First-principles data

HSE06+D3(BJ)//r²SCAN+rVV10 run on 6-atom Ta cluster on CH3-covered Si(111) with full coverage of one CH3 on each top-layer Si atom, lowest-lying isomer found, unreacted with the support (remark: the same calculation in r2SCAN+rVV10 missed its lab check; rests on an intact structure that is metastable against reacting with the surface) finished: energy to split into supported clusters of 4 and 2 atoms = 7.21 eV
r²SCAN+rVV10 run on a 6-atom Mn cluster on monolayer MoS2, lowest form found, unreacted with the surface (remark: this method missed its lab check; rests on an intact structure that is metastable against reacting with the surface) finished: energy to split into supported clusters of 4 and 2 atoms = 1.41 eV, energy to split into supported clusters of 3 and 3 atoms = 1.39 eV